Simulation summary

monoclinic GaAl2La3Ca6N3 (C2/m, no. 12); r²SCAN; formation energy per atom -0.77 eV atom⁻¹
monoclinic AuLiP2 (Cc, no. 9); HSE; computed widest band gap in the vicinity of the Fermi level 0.634 eV; computed occupied-unoccupied gap 0.634 eV
tetragonal dihafnium silicide (Hf2Si) (I4/mcm, no. 140); DFT-LDA (remark: doubtful: it includes the strain energy of another functional's geometry); formation energy per atom -0.78 eV atom⁻¹ [experiment: formation enthalpy = -190 kJ/mol (298 K)]
tetragonal copper cadmium germanium selenide, Ag atom occupying a Cd lattice site, substitution level 1/5; HSE (remark: doubtful: it includes the strain energy of another functional's geometry); substitutional energy 1.52 eV
monoclinic AgSeO3 (P2_1/m, no. 11); r²SCAN+rVV10; mean atomic volume 13.8 Å³ per atom
cubic AgAuMg2(110) surface (Fm-3m, no. 225), 9.2 Å thick film; GGA-PBEsol; WF 4.06 eV
Ta5Mo3 (P4/mmm), neutral Ta vacancy (site 3 of 3), 32-atom cell; GGA-PBEsol; average DOS within approximately ±0.4 eV of the Fermi level 0.940 states/eV per atom
tetragonal Ti2ZrC3(110) surface (I4/mmm, no. 139), 4.4 Å thick film; PBEsol+DMFT; long-time d-shell moment in the paramagnet (maximum over sites) 0.000 Bohr magnetons; maximum equal-time d-shell moment 1.484 Bohr magnetons; quasiparticle mass renormalization 1.058